{"formula": "AlBN₂", "sg": "Pmn2₁", "case": "under an applied pressure of 4 GPa", "xc": "r2SCAN", "remark": "without LO-TO splitting", "top zone-centre optical mode [1/cm]": 1010}
{"formula": "HfNi", "sg": "P4/nmm", "xc": "MACE-MPA-0 (machine-learned potential)", "remark": "without LO-TO splitting", "top zone-centre optical mode [1/cm]": 152}
{"formula": "Al6As5Sb", "sg": "C222", "xc": "GFN1-xTB (tight binding)", "remark": "without LO-TO splitting", "top zone-centre optical mode [1/cm]": 370}
{"formula": "Ba₂AuCu", "sg": "Fm3̄m", "xc": "r2SCAN", "remark": "without LO-TO splitting", "top zone-centre optical mode [1/cm]": 86}
{"formula": "AgBC₄N₄", "sg": "P4̄3m", "xc": "r2SCAN", "remark": "without LO-TO splitting", "top zone-centre optical mode [1/cm]": 2349}
{"formula": "TiNiRu₅", "sg": "P4/mmm", "xc": "HSE06", "remark": "without LO-TO splitting", "top zone-centre optical mode [1/cm]": 310}
{"formula": "Rb₃CuI₂", "sg": "Immm", "case": "+0.5% equibiaxial strain in (001)", "xc": "HSE06", "remark": "without LO-TO splitting", "top zone-centre optical mode [1/cm]": 71}
{"formula": "BaY₃Al₈", "sg": "P3m1", "xc": "PET-OMat-S (machine-learned potential)", "remark": "without LO-TO splitting", "top zone-centre optical mode [1/cm]": 344}
{"formula": "clausthalite (PbSe)", "xc": "vdW-DF-cx", "remark": "without LO-TO splitting", "top zone-centre optical mode [1/cm]": 60, "observed": "zone-centre TO phonon = 44 cm⁻¹ (300 K)"}
{"formula": "Cs₂AuF", "sg": "R3̄m", "xc": "WC", "remark": "without LO-TO splitting", "top zone-centre optical mode [1/cm]": 147}
{"formula": "SrSc2TiO6", "sg": "P-3m1", "xc": "PBEsol", "remark": "without LO-TO splitting", "top zone-centre optical mode [1/cm]": 787}
{"formula": "HgGa4Sb4Te", "sg": "R3m", "case": "+2% uniaxial strain along [11-20], other dimensions held", "xc": "PBEsol", "remark": "without LO-TO splitting", "top zone-centre optical mode [1/cm]": 211}